DFT results

rhombohedral Al₃RhSc₂ (space group #166)
functional: r²SCAN
nearest neighbours (Rh–Al): 2.61 Å
nearest neighbours (Sc–Al): 3.03 Å

rhombohedral AlGa₂Ni₄Sc (space group #166)
functional: r²SCAN
shear modulus: 54.8 GPa
Young's modulus: 147 GPa
Poisson ratio: 0.34
density: 7.31 g/cm³
hydrostatic bulk modulus: 150 GPa
universal anisotropy index: 1.6

3C-OsBaO₃
functional: r²SCAN
interband ε2 (3 eV): 0.65
interband ε2 (5 eV): 2.2

hexagonal Sn₃Rh₉Zr₃Si₂ (space group #189)
functional: r²SCAN
states at the Fermi level per eV per atom of its element (Zr 4d): 0.41
states at the Fermi level per eV per atom of its element (Rh 4d): 0.37
states at the Fermi level per eV per atom of its element (Sn 5s): 0.065
states at the Fermi level per eV per atom of its element (Sn 5p): 0.21
states at the Fermi level per eV per atom of its element (Si 3p): 0.16